Computed values

BaSc2Se4O12 in P-1
functional: MACE-MPA-0 (machine-learned potential)
Hill shear modulus: 17.54 GPa
VRH-averaged elastic modulus E: 45.55 GPa
isotropic Poisson ratio (VRH): 0.299
polycrystalline P-wave velocity: 3.992 km/s
transverse sound velocity vt of the polycrystalline aggregate: 2.139 km/s
Debye temperature ΘD from the average sound velocity: 277.9 K

Sc2AlCo3 in R-3m, on the lattice of Sc2FeCo3
functional: SevenNet-l3i5 (machine-learned potential)
Hill shear modulus: 38.65 GPa
VRH-averaged elastic modulus E: 107.1 GPa
elastic stiffness c11: 224.8 GPa
elastic stiffness c12: 124.4 GPa
elastic stiffness c13: 124.3 GPa
elastic stiffness c33: 212.2 GPa

CoAsO4 in C2/m
functional: rev-vdW-DF2
Hill shear modulus: 54.32 GPa
VRH-averaged elastic modulus E: 132.7 GPa
relative total energy (P2/m phase taken as zero): -1.53 meV/atom
isotropic Poisson ratio (VRH): 0.222

Al2GaN2As in I4mm
functional: PET-OMAD-S (machine-learned potential)
Hill shear modulus: 48.03 GPa
VRH-averaged elastic modulus E: 127.6 GPa
elastic stiffness c11: 220.3 GPa
elastic stiffness c12: 53.89 GPa
elastic stiffness c13: 101.7 GPa
elastic stiffness c33: 162.6 GPa

SnGe2Si2 in Imm2
functional: SevenNet-0 (machine-learned potential)
Hill shear modulus: 21.43 GPa
VRH-averaged elastic modulus E: 57.45 GPa
isotropic Poisson ratio (VRH): 0.341
empirically predicted hardness HV: 3.235 GPa
polycrystalline P-wave velocity: 4.500 km/s
transverse sound velocity vt of the polycrystalline aggregate: 2.211 km/s

Nb3Ru2Mo2 in R-3m
functional: PET-OMAD-S (machine-learned potential)
Hill shear modulus: 75.21 GPa
VRH-averaged elastic modulus E: 203.2 GPa
elastic stiffness c11: 332.8 GPa
elastic stiffness c12: 176.6 GPa
elastic stiffness c13: 178.2 GPa
elastic stiffness c33: 313.7 GPa

In4GaSb4As in I-4m2
functional: MACE-MPA-0 (machine-learned potential)
Hill shear modulus: 19.43 GPa
VRH-averaged elastic modulus E: 50.90 GPa
elastic stiffness c11: 76.78 GPa
elastic stiffness c12: 20.23 GPa
elastic stiffness c13: 37.02 GPa
elastic stiffness c33: 59.60 GPa

AgBiS in P1
functional: PET-OMat-S (machine-learned potential)
Hill shear modulus: 5.83 GPa
VRH-averaged elastic modulus E: 15.73 GPa
isotropic Poisson ratio (VRH): 0.350
polycrystalline P-wave velocity: 1.910 km/s
transverse sound velocity vt of the polycrystalline aggregate: 0.918 km/s
Debye temperature ΘD from the average sound velocity: 101.3 K

LiBa2CuP2 in P-6m2
functional: PET-OMat-S (machine-learned potential)
Hill shear modulus: 32.45 GPa
VRH-averaged elastic modulus E: 79.35 GPa
elastic stiffness c11: 94.09 GPa
elastic stiffness c12: 29.65 GPa
elastic stiffness c13: 23.78 GPa
elastic stiffness c33: 87.58 GPa

Sc2AsSe in Pmmn
functional: PET-MAD-S 1.6 (machine-learned potential)
Hill shear modulus: 52.20 GPa
VRH-averaged elastic modulus E: 128.7 GPa
isotropic Poisson ratio (VRH): 0.233
polycrystalline P-wave velocity: 5.513 km/s
transverse sound velocity vt of the polycrystalline aggregate: 3.252 km/s
Debye temperature ΘD from the average sound velocity: 391.9 K

Mo3PtB4 in Pmmm
functional: PET-OMat-S (machine-learned potential)
Hill shear modulus: 116.9 GPa
VRH-averaged elastic modulus E: 307.2 GPa
isotropic Poisson ratio (VRH): 0.315
polycrystalline P-wave velocity: 6.431 km/s
transverse sound velocity vt of the polycrystalline aggregate: 3.345 km/s
Debye temperature ΘD from the average sound velocity: 509.6 K

Ba4Co in Pm-3m
functional: MACE-MPA-0 (machine-learned potential)
Hill shear modulus: 6.17 GPa
VRH-averaged elastic modulus E: 16.19 GPa
elastic stiffness c11: 26.20 GPa
elastic stiffness c12: 8.34 GPa
elastic stiffness c44: 4.80 GPa
isotropic Poisson ratio (VRH): 0.311

Ga2Al4AsBi5 in P3m1
functional: DFT-PBEsol
Hill shear modulus: 21.86 GPa
VRH-averaged elastic modulus E: 56.54 GPa
elastic stiffness c11: 77.59 GPa
elastic stiffness c12: 32.93 GPa
elastic stiffness c13: 26.27 GPa
elastic stiffness c33: 84.34 GPa

Ta3WB4 in P-1
functional: MACE-MPA-0 (machine-learned potential)
Hill shear modulus: 206.7 GPa
VRH-averaged elastic modulus E: 520.9 GPa
maximum zone-centre vibrational frequency of the computational cell: 625.0 1/cm
energy relative to the ordered Cm structure: 1.442 meV/atom
isotropic Poisson ratio (VRH): 0.260
polycrystalline P-wave velocity: 6.661 km/s

Ru3Mo3Ni2 in P4mm
functional: MACE-MPA-0 (machine-learned potential)
Hill shear modulus: 101.7 GPa
VRH-averaged elastic modulus E: 271.7 GPa
elastic stiffness c11: 373.1 GPa
elastic stiffness c12: 232.2 GPa
elastic stiffness c13: 226.3 GPa
elastic stiffness c33: 377.0 GPa

MoPt3Ni in C2/c
functional: PET-OMat-S (machine-learned potential)
Hill shear modulus: 94.72 GPa
VRH-averaged elastic modulus E: 251.2 GPa
isotropic Poisson ratio (VRH): 0.326
polycrystalline P-wave velocity: 4.668 km/s
transverse sound velocity vt of the polycrystalline aggregate: 2.372 km/s
Debye temperature ΘD from the average sound velocity: 323.9 K

TiCu3 in Pm-3m, on the lattice of TiPd3
functional: MACE-MPA-0 (machine-learned potential)
Hill shear modulus: 20.49 GPa
VRH-averaged elastic modulus E: 55.19 GPa
elastic stiffness c11: 73.59 GPa
elastic stiffness c12: 53.39 GPa
elastic stiffness c44: 32.77 GPa
isotropic Poisson ratio (VRH): 0.347

Hg4Zn2S3Te3 in P3m1
functional: SOGGA
Hill shear modulus: 16.69 GPa
VRH-averaged elastic modulus E: 45.41 GPa
elastic stiffness c11: 81.30 GPa
elastic stiffness c12: 40.77 GPa
elastic stiffness c13: 37.39 GPa
elastic stiffness c33: 93.51 GPa

IrSb in P6_3mc
functional: PET-MAD-S 1.6 (machine-learned potential)
Hill shear modulus: 4.54 GPa
VRH-averaged elastic modulus E: 13.39 GPa
relative total energy (P63/mmc phase taken as zero): 442.5 meV/atom
isotropic Poisson ratio (VRH): 0.475
polycrystalline P-wave velocity: 3.058 km/s
transverse sound velocity vt of the polycrystalline aggregate: 0.662 km/s

calcium disulfide in C2/c
functional: MACE-MPA-0 (machine-learned potential)
Hill shear modulus: 21.59 GPa
VRH-averaged elastic modulus E: 56.23 GPa
isotropic Poisson ratio (VRH): 0.302
polycrystalline P-wave velocity: 5.471 km/s
transverse sound velocity vt of the polycrystalline aggregate: 2.914 km/s
Debye temperature ΘD from the average sound velocity: 342.4 K

SrMg2Cu2 in I4/mmm
functional: PET-OMat-S (machine-learned potential)
Hill shear modulus: 17.83 GPa
VRH-averaged elastic modulus E: 46.69 GPa
elastic stiffness c11: 55.67 GPa
elastic stiffness c12: 31.93 GPa
elastic stiffness c13: 32.69 GPa
elastic stiffness c33: 61.13 GPa

Hf2Mn3Ga in R-3m
functional: PET-OMat-S (machine-learned potential)
Hill shear modulus: 68.00 GPa
VRH-averaged elastic modulus E: 177.8 GPa
elastic stiffness c11: 242.8 GPa
elastic stiffness c12: 120.6 GPa
elastic stiffness c13: 96.51 GPa
elastic stiffness c33: 268.6 GPa

Sn2TiS6 in P-31m
functional: rev-vdW-DF2
Hill shear modulus: 19.66 GPa
VRH-averaged elastic modulus E: 49.59 GPa
elastic stiffness c11: 111.0 GPa
elastic stiffness c12: 34.85 GPa
elastic stiffness c13: 16.20 GPa
elastic stiffness c33: 28.67 GPa

vanadium digermanide in I4/mmm
functional: PET-OMAD-S (machine-learned potential)
Hill shear modulus: 99.67 GPa
VRH-averaged elastic modulus E: 241.4 GPa
relative total energy (Fddd phase taken as zero): 46.51 meV/atom
isotropic Poisson ratio (VRH): 0.211
polycrystalline P-wave velocity: 5.981 km/s
transverse sound velocity vt of the polycrystalline aggregate: 3.620 km/s